Computed values

Zn5HgSe3Te3 (P3m1, No. 156), at a pressure of 0.5 GPa
functional: hybrid DFT (HSE06)
strong-absorption onset (α = 10 μm⁻¹): 3.212 eV
spectral reflectance at 589 nm: 23.34 %
n(589 nm): 2.856
absorption index k at 589 nm: 0.181
n(193 nm): 2.319
absorption index k at 193 nm: 2.128